DFT results

DFT (r2SCAN) gives Cu₆PdCo (Fm3̄m) a shear elastic modulus of 58 GPa and an elastic modulus (E) of 155 GPa.
DFT (r2SCAN) gives Sc₃S₄ (Cmmm) a shear elastic modulus of 55 GPa and an elastic modulus (E) of 134 GPa.
DFT (r2SCAN) gives MnB₃ (C2/m) a shear elastic modulus of 218 GPa and an elastic modulus (E) of 510 GPa.
DFT (r2SCAN) predicts that IrMn₂ (I4/mmm) has a shear elastic modulus of 100 GPa and an elastic modulus (E) of 240 GPa.
DFT (r2SCAN) predicts that Co7Ge (Im-3m) has a shear elastic modulus of 91 GPa.
DFT (r2SCAN) gives B8 MgTe a shear elastic modulus of 24 GPa and an elastic modulus (E) of 62 GPa.
r2SCAN+rVV10 predicts that HgZn4Se5 (P21) has a shear elastic modulus of 25 GPa and an elastic modulus (E) of 67 GPa.
DFT (r2SCAN) predicts that InAgTe₂ (P4̄m2) has a shear elastic modulus of 14 GPa and an elastic modulus (E) of 38 GPa.